α-quartz silicon(IV) oxide (P3221, no. 154), (Mg_Si–C_Si) defect complex, charge -1, spin 1/2, about C1 symmetry, nucleus: O with 2 Si at 1.61 to 1.62 Å, 2.52 Å from the atom with the most spin; PBEsol on HSE06 geometries; ¹⁷O isotropic hyperfine coupling constant -13.6 MHz; anisotropic ¹⁷O hyperfine coupling constant b (A∥ = a + 2b) -11.4 MHz; nuclear quadrupole coupling constant of ¹⁷O -4.70 MHz; net spin within the atom's Voronoi cell 0.067 electrons